Computed values

clean molybdenum (110) versus OH-terminated amorphous SiO$_2$ (4.1 OH/nm²), initial uptake of bis(tert-butylimido)bis(dimethylamido)molybdenum after the inhibitor (dimethylamino)trimethylsilane (100 Pa; a layer with a one-molecule gap in each cell wherever it stays), precursor partial pressure 10 Pa by transition-state theory on rev-vdW-DF2//r²SCAN+rVV10 (no better than guessing on published processes) (remark: this method missed its lab check on sticking probabilities; first steps on ideal surfaces, not a film's selectivity; one patch of a glass that a learned potential made; the slab has a lower form; this approach missed its lab check on selectivity; uptake on Mo(110) may be too high; uptake on SiO2 is rough) => log10[uptake rate on Mo(110) / uptake rate on SiO$_2$] at 150 °C 4.9, log10[uptake rate on Mo(110) / uptake rate on SiO$_2$] at 250 °C 5.6